the study of a defect (r2SCAN+rVV10, along one configuration coordinate) gives a P atom occupying a S lattice site in Cd₂HgS₃ (Cc) a room-temperature width of the acceptor's emission band of 0.22 eV.